Simulation summary

crystal, symmetry, system, theory, remark, ΔE_f [eV]
NaMo6Se8, R-3, "neutral Mo vacancy, 30-atom cell, from the pure elements", MS-B86bl, doubtful: it includes the strain energy of another functional's geometry, 2.5
gallium aluminum phosphide (Ga₅Al₂P₇), Cm, "neutral phosphorus antisite on the aluminum site (site 1 of 2), 42-atom cell, from the pure elements", GGA-PBEsol, -, 3.0
In₃Ga₃Se₅Te, P3m1, "neutral indium antisite on the gallium site (site 1 of 3), 48-atom cell, from the pure elements", HSE06+D3(BJ), doubtful: it includes the strain energy of another functional's geometry, 0.2
CuHf2Bi3, P-4m2, "neutral Hf interstitial, 24-atom cell, from the pure elements", PET-OMat-S (machine-learned potential), -, 1.3
Sn2Si4CGe5, R3, "neutral O interstitial, 24-atom cell, from the pure elements", MACE-MPA-0 (machine-learned potential), -, -3.1
LaZnAl intermetallic, Imm2, "neutral zinc antisite on the lanthanum site (site 1 of 2), 24-atom cell, from the pure elements", r2SCAN+D3(BJ)-ATM, -, 2.2
scandium nickel boride (ScNi₃B₂), Imma, "neutral vacant nickel site (4-fold site), 36-atom cell, from the pure elements", r²SCAN, -, 2.5
barium aluminum germanide (BaAlGe), P6̄m2, "neutral vacant barium site, 24-atom cell, from the pure elements", GGA-PBEsol, -, 2.9
HgGa₄As₄S, Cm, "neutral vacant arsenic site (site 4 of 4), 30-atom cell, from the pure elements", PBEsol+D3(BJ), doubtful: it includes the strain energy of another functional's geometry, 3.5
Mg3Y3IrAgCu, P3, "neutral Ir-on-Mg antisite, 27-atom cell, from the pure elements", r2SCAN+SOC, doubtful: it includes the strain energy of another functional's geometry, -0.3
zinc titanium nitride (ZnTiN₂), I4̄2d, "neutral titanium antisite on the zinc site, 40-atom cell, from the pure elements", GGA-PBEsol, -, -1.6
scandium silver telluride (ScAgTe₂), R3m, "neutral scandium antisite on the silver site, 28-atom cell, from the pure elements", SevenNet-0 (machine-learned potential), -, -1.2
strontium magnesium sulfide (Sr₂MgS₃), P3̄m1, "neutral vacant sulfur site (next to 3 Mg and 3 Sr), 24-atom cell, from the pure elements", GGA-PBEsol, -, 4.5
ScIn6AlN8, C2/m, "neutral In vacancy (site 1 of 3), 32-atom cell, from the pure elements", GGA-PBEsol, doubtful, 4.7
calcium bismuth oxide (CaBi₂O₆), P3̄1m, "neutral helium interstitial, 27-atom cell, from the pure elements", SevenNet-0+D3(BJ) (machine-learned potential), -, 0.5
HfZrS2Te2, -, "neutral Te vacancy in a sheet, 36-atom cell, from the pure elements", HSE, doubtful: it includes the strain energy of another functional's geometry, 2.2